DFT results

Calculations on MgMn2S4 [Imma] with r2SCAN yield an electron DOS mass mde of 1.4 m_e, an effective density of states in the conduction band at room temperature of 4e+19 cm^-3, an E(next same-spin CB) − E(lowest CB) of 0.00 eV, a valence-band hole effective mass of 1.0 m_e, a mh* (DOS) of 1.6 m_e and a valence band effective density of states Nv at room temperature of 5.2e+19 cm^-3.
With r2SCAN, we obtain for HfNF [R-3m] an average electron effective mass of 0.96 m_e.
With r2SCAN, we obtain for W4Pt5Cu [P4/mmm] a hyperbolic bandwidth of 0.00 eV and an interband ε2 averaged over 800–2500 nm of 48.
Calculations on NiCo(TeO3)2 [C2] with r2SCAN+U yield a local magnetic moment on Ni of -1.69 μ_B and a local magnetic moment on Co of 2.51 μ_B.
With r2SCAN, we obtain for Y5Ru4Ga [P4/mmm] a ΔEf of -0.39 eV/atom.
With r2SCAN, we obtain for Ca2Ru2SnSi [P4mm] a Vzz(Si) of 3.21 ×10²¹ V/m² and a Si-site field-gradient asymmetry parameter of 0.00.
Calculations on Y2Ir5GaB2 [P4/mbm] with r2SCAN yield an electronic density of states at the Fermi level N(EF) of 0.21 per eV per atom.
Calculations on Au2NbGa [P4/mmm] with r2SCAN yield a reflectance at 450 nm of 58 %, a reflectance at 550 nm of 59 %, a reflectance at 633 nm of 59 % and a reflectance at 650 nm of 59 %.
Calculations on RbUCl4 [C2/c] with HSE06 yield a max abs(m) in U atomic spheres of 2.59 μ_B.
With HSE06, we obtain for CaCm(PO4)2 [P-1] a calculated electronic band gap of 0.00 eV.
With r2SCAN, we obtain for TiV2Al4 [I4/mmm] an unscreened Drude plasma frequency ħω_p of 2.07 eV, a lowest plasmon excitation energy of 17.24 eV, a solar absorptance αs (opaque) of 46 %, a luminous transmittance of a 10 nm thick film of 28 %, a hyperbolic bandwidth of 0.00 eV and an interband ε2 averaged over 800–2500 nm of 41.
With r2SCAN, we obtain for HfZr6Zn [Pm-3] an imaginary dielectric function ε2 (interband only) at 3 eV of 12 and an imaginary dielectric function ε2 (interband only) at 5 eV of 6.7.
Calculations on RbNbCl6 [R-3] with HSE06 yield a calculated direct band gap of 3.37 eV and a calculated electronic band gap Eg with SOC included of 3.31 eV.
With r2SCAN+U, we obtain for Mn2UNpO8 [Cmmm] an electron DOS mass mde of 3.7 m_e, an effective density of states in the conduction band at room temperature of 1.8e+20 cm^-3, an E(next same-spin CB) − E(lowest CB) of 0.18 eV, an energy distance to the bottom of the conduction band of opposite spin of 0.51 eV, a valence-band hole effective mass of 0.88 m_e and a mh* (DOS) of 0.92 m_e.
With HSE06, we obtain for C16H15N3O5 [P-1] a calculated direct band gap of 2.68 eV and a calculated electronic band gap Eg with SOC included of 2.61 eV.
Calculations on NaGdTe2 [R-3m] with r2SCAN+rVV10 yield an average Bader charge of Na of 0.86 e, an average Bader charge of Gd of 1.77 e and an average Bader charge of Te of -1.31 e.
Calculations on CoNi15 [P4/mmm] with r2SCAN yield a V/N of 10.6 Å³ per atom.
With r2SCAN, we obtain for Sc2Se3 [R-3] an elastic constant C11 of 103 GPa, an elastic constant C12 of 30.2 GPa, an elastic constant C13 of 31.9 GPa, an elastic constant C33 of 94.6 GPa, an elastic constant C44 of 32.7 GPa and an elastic constant C14 of -0.8 GPa.
Calculations on CaPdCuSi2 [I-4m2] with r2SCAN yield an unscreened Drude plasma frequency ħω_p of 5.64 eV, an unscreened plasma energy (minimum over polarisation directions) of 5.33 eV, a lowest plasmon excitation energy of 14.92 eV, a negative of the ratio of the real to the imaginary part of the permittivity at 633 nm of 0.76, a solar absorptance αs (opaque) of 38 % and a luminous transmittance of a 10 nm thick film of 47 %.
Calculations on Mn2CuAl3 [P4/mmm] with r2SCAN yield an unscreened Drude plasma frequency ħω_p of 4.20 eV, an unscreened plasma energy (minimum over polarisation directions) of 3.75 eV, a lowest plasmon excitation energy of 17.40 eV, a negative of the ratio of the real to the imaginary part of the permittivity at 633 nm of 0.09, a solar absorptance αs (opaque) of 40 % and a luminous transmittance of a 10 nm thick film of 23 %.
With r2SCAN, we obtain for Ti4AuSnN2 [P-6m2] an absorption cross section per unit volume of a small sphere in water from 400 to 700 nm of 16 μm²/μm³ and an absorption cross section per unit volume of a small sphere in water from 700 to 1350 nm of 5.1 μm²/μm³.
With r2SCAN, we obtain for E-Mg3Cr2Al18 a V/N of 16.2 Å³ per atom.
With r2SCAN+rVV10, we obtain for Sr8PtN4 [R-3m] an imaginary dielectric function ε2 (interband only) at 0.5 eV of 12, an imaginary dielectric function ε2 (interband only) at 0.75 eV of 7.5, an imaginary dielectric function ε2 (interband only) at 1 eV of 5.5, an imaginary dielectric function ε2 (interband only) at 1.25 eV of 4.3, an imaginary dielectric function ε2 (interband only) at 1.5 eV of 3.9 and an imaginary dielectric function ε2 (interband only) at 2 eV of 5.9.
With r2SCAN, we obtain for Y4Ga2Ge5 [P2/m] a ρλ figure of merit along the worst transport axis of 31.3 ×10⁻¹⁶ Ω m².
Calculations on MgPd2Al [P4/mmm] with r2SCAN yield a Pd 4d orbital occupancy per atom of 9.5, a barycentre of the filled part of the Pd 4d band referenced to the Fermi energy of -3.68 eV, an Al 3p orbital occupancy per atom of 2.5 and a barycentre of the filled part of the Al 3p band referenced to the Fermi energy of -3.64 eV.
With r2SCAN, we obtain for Y2Ni3Ga5 [Ibam] a ΔEf of -0.65 eV/atom.
With r2SCAN, we obtain for TaAu3Zn2 [P4/mmm] a Ta 5d orbital occupancy per atom of 4.1, a barycentre of the filled part of the Ta 5d band referenced to the Fermi energy of -2.50 eV, an Au 5d orbital occupancy per atom of 9.7, a barycentre of the filled part of the Au 5d band referenced to the Fermi energy of -5.26 eV, a Zn 3d orbital occupancy per atom of 10 and a barycentre of the filled part of the Zn 3d band referenced to the Fermi energy of -7.86 eV.
With r2SCAN, we obtain for RhAs2 [P21/c] an elastic constant C46 of -25.1 GPa.
With r2SCAN, we obtain for Sr8Sn2Ge [C2/m] a Sn 5s orbital occupancy per atom of 1.7, a barycentre of the filled part of the Sn 5s band referenced to the Fermi energy of -7.03 eV, a Sn 5p orbital occupancy per atom of 4.4, a barycentre of the filled part of the Sn 5p band referenced to the Fermi energy of -1.61 eV, a Ge 4s orbital occupancy per atom of 1.8 and a barycentre of the filled part of the Ge 4s band referenced to the Fermi energy of -7.84 eV.
With r2SCAN, we obtain for Ca2Pd2Al3 [C2/m] a Vzz(Ca) of -3.50 ×10²¹ V/m², a Ca-site field-gradient asymmetry parameter of 0.47, an absolute value of the nuclear quadrupole coupling constant of calcium of 3.46 MHz, a highest zero-field quadrupole resonance frequency of the Ca nuclei of 0.724 MHz, a Vzz(Pd) of 9.01 ×10²¹ V/m² and a Pd-site field-gradient asymmetry parameter of 0.64.
With r2SCAN, we obtain for Zn3Ga2Al [P63/mmc] an absolute value of the nuclear quadrupole coupling constant of aluminum of 2.60 MHz and a highest zero-field quadrupole resonance frequency of the Al nuclei of 0.781 MHz.
With r2SCAN, we obtain for CaIn4Ga2 [Cmmm] a hyperbolic bandwidth of 0.00 eV and an interband ε2 averaged over 800–2500 nm of 68.